Simulation summary

Compound; Space group; Case; Theory; Remark; Result; experiment
K3RbF4; Cmmm; -; LDA; doubtful; hole effective mass (harmonic mean over directions) 2.669 m_0; -
Cs2Ga2SO3; R-3m; -; WC; doubtful; hole effective mass (harmonic mean over directions) 2.268 m_0; -
Al4P3As; P-4m2; (001) in-plane biaxial strain of +2.25%; PBE; -; "hole effective mass (harmonic mean over directions) 0.311 m_0; strain energy 7.843 meV atom⁻¹; mean in-plane stress (negative in compression) 2.571 GPa"; -
Mg2GeSiN4; Pc; +3% shear strain between [100] and [010]; PBEsol; -; "hole effective mass (harmonic mean over directions) 1.667 m_0; strain energy 2.418 meV atom⁻¹; τ_shear 2.301 GPa"; -
MgAg2SiS4; Aem2; -; PBEsol; doubtful; hole effective mass (harmonic mean over directions) 0.734 m_0; -
Li2ZnTiO4; P-6m2; -; r2SCAN; doubtful; hole effective mass (harmonic mean over directions) 0.976 m_0; -
lanthanum tantalate (LaTaO4); P-4m2; -; r2SCAN; -; hole effective mass (harmonic mean over directions) 3.621 m_0; -
Mg2Zn5O7; Cm; (001) in-plane biaxial strain of -1.2%; PBEsol; -; "hole effective mass (harmonic mean over directions) 0.647 m_0; strain energy 2.505 meV atom⁻¹; mean in-plane stress (negative in compression) -2.635 GPa"; -
InGa3O6; Cm; (010) in-plane biaxial strain of -3%; PBE; doubtful; hole effective mass (harmonic mean over directions) 1.243 m_0; -
Ga3Al2P2Sb3; Imm2; -; PBE; -; hole effective mass (harmonic mean over directions) 0.148 m_0; -
GeSi4C5; P3m1; (0001) in-plane biaxial strain of +0.5%; PBEsol; -; "hole effective mass (harmonic mean over directions) 0.565 m_0; strain energy 0.992 meV atom⁻¹; mean in-plane stress (negative in compression) 2.926 GPa"; -
baddeleyite-type TiO2; P21/c; at 8 GPa; PBEsol; doubtful; hole effective mass (harmonic mean over directions) 1.427 m_0; TiO2 (anatase, I41/amd) at ambient pressure: hole mass 0.8 m_e
Zn3S2Se; P3m1; +4.5% biaxial strain in (0001), no Poisson relaxation; GLLB-SC; -; hole effective mass (harmonic mean over directions) 0.436 m_0; -
KGaSiO4; P6_3; -; SCAN; -; hole effective mass (harmonic mean over directions) 2.550 m_0; -
Pb8SSe4Te3; Pm; -; LDA; -; hole effective mass (harmonic mean over directions) 0.131 m_0; -
NaAgCr2F8; Immm; -; PBEsol; -; "hole effective mass (harmonic mean over directions) 2.121 m_0; highest spin magnetic moment among all atomic sites 2.317 μB"; -
Ga2Al3Sb5; Cm; -; PBEsol+D3; -; hole effective mass (harmonic mean over directions) 0.095 m_0; -
Ge4SSe7; C2; (010) in-plane biaxial strain of +0.5%; r2SCAN+D3(BJ); -; hole effective mass (harmonic mean over directions) 0.542 m_0; -
α-aluminum oxide; -; -; PBEsol; doubtful; hole effective mass (harmonic mean over directions) 1.188 m_0; -
CsKS; F-43m; -; LDA; doubtful; hole effective mass (harmonic mean over directions) 1.938 m_0; -
KScTi2O6; Amm2; -; PBE+U; -; hole effective mass (harmonic mean over directions) 1.614 m_0; -
tetragonal perovskite BTO; -; +1.6% [001] uniaxial strain; PBE; doubtful; hole effective mass (harmonic mean over directions) 1.276 m_0; -
antimony(III) chloride (SbCl3); -; two-dimensional crystal; LDA; doubtful; hole effective mass (harmonic mean over directions) 3.342 m_0; -
NaAuBr2; R-3m; under 2 GPa; PBEsol; doubtful; hole effective mass (harmonic mean over directions) 0.860 m_0; -